Simulation summary

Compound, Space group, Functional, Compression modulus [GPa]
NiV5, "Cmmm, orthorhombic", DFT (PBEsol), 206